monoclinic FeBi2HfO6 (P21/c), substitutional tin on the bismuth site (Sn_{Bi}), substitution level 1/8 by r2SCAN => net spin moment of the cell 17 μB, largest spin moment on one atom 3.752 μB